| Compound | Symmetry | Functional | Formation energy from the elements [eV atom⁻¹] |
|---|---|---|---|
| Pb2Cd2SnSe5 | C2/m | DFT (r2SCAN) | -0.60 |
| monoclinic FrAgCu2S2 (francium silver copper sulfide) | No. 12 | BEEF-vdW | -0.57 |